r²SCAN gives N_O in a-InGaZnO$_4$ (cooling rate 270 K/ps) (mean value over the sites) (remark: a learned potential made the glass; not checked against measurements, and a related check on crystals missed; a single hole may be bound too weakly) a (+/0) CTL below the CBM of 0.75 eV, a (0/-) CTL below the CBM of 0.59 eV, a (+/0) CTL above the VBM of 0.60 eV and a (0/-) CTL above the VBM of 0.75 eV.